Computed values

According to r2SCAN+rVV10, Pb-site K in galena (PbS) [Fm-3m] has a Q_Bader(K), q = -1 of 0.78 e.